Computed values

1. 4H-Ag (P63/mmc), started as P63/mmc: DFT-PBE (remark: doubtful: it includes the strain energy of another functional's geometry) energy relative to the hcp structure -2.19 meV/atom
2. hcp Cu (P63/mmc), P-3m1 before relaxation: EAM (force field) energy relative to the hcp structure 0.00 meV/atom
3. Pd (Im-3m): GFN1-xTB (tight binding) energy relative to the hcp structure 0.71 meV/atom
4. Ti (Fm-3m): PET-OMAD-S (machine-learned potential) energy relative to the hcp structure 55.71 meV/atom
5. fcc Ru: EAM (force field) energy relative to the hcp structure 152.2 meV/atom